{"compound": "a free-standing (011) film of 8 cation layers cut from monoclinic (P21/c) Hf0.5Zr0.5O2", "system": "Hf and Zr in alternate planes, with 3 HCl taken up on each face per 38 Å² cell", "method": "PBEsol on r²SCAN+rVV10 geometries", "remark": "not checked against measurements", "specific surface energy (mean of both faces, relative to the crystal and free HCl at 0 K) [J/m²]": -0.29, "ΔE vs. bulk m-phase (P21/c) and free HCl at 0 K [meV per cation]": -85.0, "adsorption energy per HCl relative to the bare film (negative if favorable) [eV]": -1.446}